Calculated properties

optB88-vdW//rev-vdW-DF2 gives the reaction H2* → 2 H* on Ru(0001) precovered with 0.6 cymene per nm² (1.59 nm² cell, cymene: p-cymene) (remark: the same calculation in rev-vdW-DF2 missed its lab check on clean surfaces' barriers; the clean surface's cell may differ in width) a transition-state destabilisation relative to the clean surface, both energies referenced to the gas (positive = less stable) of 0.01 eV.